Computed values

Task: estimate the r2SCAN+rVV10 result for Al3Si4Sb3 in Pca2_1.
Answer: theoretical density 3.64 g/cm^3, formation energy with respect to competing phases 58 meV atom⁻¹ and crystal binding energy relative to isolated atoms 3.97 eV per atom

Task: estimate the DFT (r2SCAN) result for Co2Pd7Te6 in C2.
Answer: theoretical density 8.61 g/cm^3, formation energy with respect to competing phases 65 meV atom⁻¹, crystal binding energy relative to isolated atoms 3.72 eV per atom and density of states at the Fermi level 0.46 per eV per atom